First-principles data

| Crystal | Space group | System | Functional | Remark | Result |
|---|---|---|---|---|---|
| amorphous multicomponent oxide with In, Ga and Zn cations in a mole ratio of 1:2:1 | - | O atom (bonded to 1 Ga and 2 Zn; 3.22 Å from the defect) at an O vacancy (charge +2; the missing O was bonded to 1 In and 2 Ga; nearest metals Ga at 2.1 Å, In at 2.4 Å, Ga at 2.5 Å, Ga at 3.2 Å and Ga at 3.4 Å) | r2SCAN meta-GGA | not checked against measurements; a learned potential made the glass; without the cell's charged background, about 0.2 eV higher per unit of positive charge; with the core hole its sign may differ | initial-state O 1s binding-energy shift (relative to its element's mean in the defect-free film) -0.24 eV; initial-state O 1s binding-energy shift (relative to the same atom without the defect) 0.12 eV |
| gas-phase reaction FeBr2 → FeBr + Br | - | - | a collision-limit estimate on ωB97M(2)//PBE0-D3(BJ) | not checked against measurements; a ground state's spin is unsure | log10 of an upper bound on the high-pressure rate constant in s⁻¹ (200 °C) -27.3; log10 of an upper bound on the high-pressure rate constant in s⁻¹ (300 °C) -19.6; log10 of an upper bound on the high-pressure rate constant in s⁻¹ (400 °C) -14.3 |
| reaction Ru(PhEt)(chd)* → Ru(cyclo[CH2CHCHCHCHCH])(PhEt)* + H* on Ru(0001) precovered with 5.0 O per nm² | - | 1.59 nm² cell, PhEt: ethylbenzene, chd: 1,3-cyclohexadiene | harmonic transition-state theory on optB88-vdW//rev-vdW-DF2 | the same calculation in rev-vdW-DF2 missed its lab check on clean surfaces' barriers; any barrier to entering the layer is left out; may be too fast, as any rise to the separated fragments isn't counted | log10 of the reaction probability per collision from the gas (300 °C, if the layer doesn't block it) -0.6 |
| Cu5Sn2S7 | #5 | relaxed using the r2SCAN functional, b the shortest axis and a the longest | DFT (PBEsol) | - | product ρλ of resistivity and mean free path (constant mean free path, from the conductivity's mean over directions) 35.9 ×10⁻¹⁶ Ω m² |
| gaseous SnMe2(CF3)⁺ | - | singlet, cation of: dimethyl(trifluoromethyl)tin | ωB97X-D3(BJ) | - | zero-point energy 2.342 eV |
| amorphous Al2O3 surface bearing 7.2 OH groups per nm² | - | reaction [C4H12NSi]* + Mo(PhEt)2 → [C4H12NSi]Mo(PhEt)* + PhEt (Mo(PhEt)2 = bis(ethylbenzene)molybdenum) at a full inhibitor layer of bis(dimethylamino)dimethylsilane (bound by SiMe2(NMe2)2 + H* → SiC4H12N* + C2H7N; 1.8 per nm²), at a gas pressure of 10 Pa, in a 1.11 nm² simulation cell | transition-state theory on HSE06-D3(BJ)//r²SCAN+rVV10 | not checked against measurements; from a constrained structure, not a true saddle; one patch of a glass that a learned potential made; the slab has a lower form; with estimated vibrations | log10 of the reaction probability per collision (250 °C) -21.3 |
| adsorbate-free Mo(110) | - | C atom (in C2H5Zn; bonded to 2 H, C and Zn) of the adsorbed product of the step ZnEt2 → ZnEt* + Et*, coverage 0.89 × 10¹⁴ cm⁻² | PBEsol ΔSCF on r²SCAN+rVV10 geometries | its lab check passed, but had no case like this; the product may have lower forms; a charge-transfer final state, so the main line may lie higher | core-level C 1s binding energy (from the Fermi level, calibrated to one measured line) 283.31 eV |
| pentatitanium trisilicide | #193 | Cl(Si) | DFT (PBEsol) | not checked against measurements | formation energy relative to that of Cl's most stable site (extreme Ti-rich limit, where a native defect costs no energy) 0.42 eV; formation energy relative to that of Cl's most stable site (extreme Si-rich limit, where a native defect costs no energy) 2.78 eV; formation energy relative to that of Cl's most stable site (chemical potentials midway between their two extremes) 1.60 eV |